Task: estimate the r²SCAN-D4//PBE0-D3(BJ) result for gaseous CoCp2 (remark: a ground state's spin is unsure).
Answer: energy of the quartet relative to the doublet 54.6 kJ/mol

Task: estimate the r²SCAN-D4//PBE0-D3(BJ) result for gaseous ZrEt (remark: a ground state's spin is unsure).
Answer: energy of the quartet relative to the doublet -13.9 kJ/mol

Q: What does PW6B95-D3(BJ)//ωB97X-V give for gaseous Ni(CH3N(CH3)CHCH(CH3)O)(dmap) (dmap: 1-dimethylamino-2-propoxide) (remark: spin-contaminated)?
A: The energy of the quartet relative to the doublet is 42.8 kJ/mol.

Task: estimate the PW6B95-D3(BJ)//ωB97X-D3(BJ) result for gaseous Ir(NH2NH)F5 (remark: spin-contaminated; strong spin-orbit coupling is left out).
Answer: energy of the quartet relative to the doublet 48.8 kJ/mol